Compound	Symmetry	Method	Result
Pt7InAs2	I4/mmm	r2SCAN meta-GGA	V/N 16.7 Å3/atom
BaCe2NiS5	I4/mcm	r2SCAN meta-GGA	formation energy relative to the convex hull 9 meV per atom; cohesion energy 5.28 eV per atom; theoretical density 5.07 g/cc
Mg4InSn3	Pmmm	r2SCAN meta-GGA	In 5s contribution to N(E_F) in states per eV per In atom 0.12; In 5p contribution to N(E_F) in states per eV per In atom 0.41; Sn 5s contribution to N(E_F) in states per eV per Sn atom 0.071; Sn 5p contribution to N(E_F) in states per eV per Sn atom 0.44
SrCa4Al5Sn	P-6m2	r2SCAN meta-GGA	real part of the relative permittivity at 633 nm 3.7; Im(ε) at 633 nm 23
BiGaSeO6	P-31c	r²SCAN with spin–orbit coupling	valence-band spin splitting 0.00 meV; valence-band spin-splitting coefficient α 0.00 eV Å; conduction-band spin splitting Δ_c 0.00 meV; spin-splitting strength α in the conduction band 0.00 eV Å
La2FeRhSi2	P-4m2	r2SCAN meta-GGA	average net Bader charge per La atom 1.25 e; average net Bader charge per Fe atom -0.06 e; average net Bader charge per Rh atom -1.16 e; average net Bader charge per Si atom -0.64 e
Cr2Ni5Ru	Immm	r2SCAN meta-GGA	worst-axis resistivity scaling figure of merit ρ_0 × λ 9.58 ×10⁻¹⁶ Ω m²; transport spin polarisation 0.0 %
CsRb2Tl3F6	C2/m	HSE06 hybrid DFT	computed VBM–CBM gap 4.59 eV
SrGeTe3	P21/c	r²SCAN+rVV10 shifted to the HSE06 gap	long-wavelength refractive index 3.04; optical permittivity ε_opt 9.26; n at 589 nm 3.09; Δn (long-wavelength limit) 0.635; refractive-index anisotropy at 589 nm 0.134; direct absorption edge (α = 1 μm⁻¹) 0.97 eV
CsCeMo2O8	P-3m1	HSE06 hybrid DFT	largest sphere-integrated Ce moment magnitude 0.94 μB
YPd3Pt2	R-3m	r2SCAN meta-GGA	interband ε_2 at 3 eV 15; interband ε_2 at 5 eV 8.3
InGa2CrSe6	C2/c	r2SCAN meta-GGA	n(In 5s) per atom summed over filled states 1.0; DOS-weighted average of E − E_VBM over occupied In 5s states -6.21 eV; n(In 5p) per atom summed over filled states 1.6; n(Ga 4s) per atom summed over filled states 1.0; DOS-weighted average of E − E_VBM over occupied Ga 4s states -7.57 eV; n(Ga 4p) per atom summed over filled states 1.7
NaZnPSe4	I-4	r²SCAN+rVV10	conduction-band effective mass parallel to the ab plane 2.5 m_0; electron effective mass m_e* along the c direction 1.3 m_0
TaRh4In3	P4/mmm	r2SCAN meta-GGA	DOS at E_F 0.53 per eV per atom
ScInS2	P63/mmc	r2SCAN meta-GGA	average QTAIM atomic volume of Sc 10.2 Å3; average QTAIM atomic volume of In 25.7 Å3; average QTAIM atomic volume of S 27.1 Å3
Sc6MnP2	P-62m	r2SCAN meta-GGA	DOS at E_F 0.45 per eV per atom
Sr2SiSe2S2	P21/m	r²SCAN+rVV10	formation energy relative to the convex hull 43 meV per atom; cohesion energy 4.60 eV per atom; theoretical density 3.88 g/cc
TiO(SO4)·H2O	P212121	r2SCAN meta-GGA	hole mass along the a-axis 0.75 m_0
Zr3Co2Ge4	C2/m	r2SCAN meta-GGA	K_0 144 GPa
NbFeB2	Pnma	r2SCAN meta-GGA	computed VBM–CBM gap 0.00 eV
LaIrGa4	Cmcm	r2SCAN meta-GGA	L* 81; color coordinate a* 2; CIE 1976 b* coordinate 2; chroma in the CIE L*a*b* colour space 2
C11H13N3O9Zn	P-1	r²SCAN+rVV10	pressure derivative of the band gap -42.5 meV/GPa; computed dE_g/d ln V 0.68 eV; computed derivative of the smallest direct gap with respect to ln V 0.94 eV; bulk modulus (K) 16.1 GPa
Zr3NbCo8	R3m	r2SCAN meta-GGA	total magnetic moment per atom 0.79 Bohr magnetons per atom
Sr2SnVO6	P21/c	r²SCAN+U	pressure derivative of the band gap -8.0 meV/GPa; computed dE_g/d ln V 1.37 eV; computed derivative of the smallest direct gap with respect to ln V 1.48 eV; volume scaling exponent of the magnetic moment 0.43; bulk modulus (K) 172 GPa